When the Co_Ru defect 3.0 Å below the Ru(10-10) surface is calculated with rev-vdW-DF2 (remark: a lower magnetic state may have been missed), the height of Co relative to the top atomic plane of the clean surface is -3.02 Å, the Co displacement from the ideal lattice site is 0.01 Å, the nearest Co–Ru separation is 2.62 Å, the Bader charge on Co is 0.10 e and the maximum displacement of the host atoms is 0.04 Å.